First-principles data

crystal & symmetry & theory & photon energy hν at the 1 per micron onset of direct absorption [eV] & calculated E$_{onset}$ − E$_g$ [eV] & photon energy hν at the 10 per micron onset of direct absorption [eV] & α$_{direct}$ at λ = 589 nm [per μm] & ideal solar cell efficiency for a 0.5 μm thick absorber with direct absorption only [%] \\
\hline
Li3YSe3 & R-3 & r2SCAN shifted to the HSE06 gap & 3.80 & 0.39 & 4.09 & 0.00 & 0.2 \\
BeCl$_4$GaK & P2$_1$/m & r2SCAN+rVV10 shifted to the HSE06 gap & 5.48 & 0.32 & 5.52 & 0.00 & 0.0 \\